r2SCAN meta-GGA predicts that Ac2Si2S7 [#2] has an energy of formation of -1.64 eV per atom.

HSE06+D3 predicts that GaIn3N4 [#31] has an energy of formation of -0.16 eV per atom.

r2SCAN meta-GGA predicts that Hf5Ta3N12 [Pm] has an energy of formation of -1.50 eV per atom.

r2SCAN meta-GGA predicts that tetragonal silicon disulfide [#122] has an energy of formation of -0.74 eV per atom. When SiS2 (Ibam) is measured, the formation enthalpy is -250.6 kJ/mol (298 K).

r2SCAN meta-GGA predicts that Pb6PuCa [#225] has an energy of formation of -0.38 eV per atom.

r2SCAN meta-GGA predicts that PtIr2MgGe2 [#62] has an energy of formation of -0.40 eV per atom.

PBE0 gives Ba23Sr6BeO30 [P1] an energy of formation of -2.60 eV per atom.

OFR2 gives BiTi2As [#194] an energy of formation of -0.66 eV per atom.